Calculated properties

Calculations on a neutral Al vacancy in Ti3Nb2Al2C3 (R-3m) (40-atom cell) with DFT-PBEsol yield a density of states within about 0.4 eV of the Fermi level of 0.447 states/eV per atom.

Calculations on Ba6Os2N6O (R-3, rhombohedral) with AM05 yield a density of states within about 0.4 eV of the Fermi level of 0.678 states/eV per atom and a largest spin moment on one atom of 0.001 μB.

Calculations on Zn_Ti in A15 Ti3Ir (Pm-3n, cubic) (dopant: Zn, 16.7%) with HSE12 yield a density of states within about 0.4 eV of the Fermi level of 0.631 states/eV per atom.

With DFT-r2SCAN, we obtain for neutral Al_Sn in La9AlSn2 (P4/mmm, tetragonal) (24-atom supercell) a density of states within about 0.4 eV of the Fermi level of 1.143 states/eV per atom.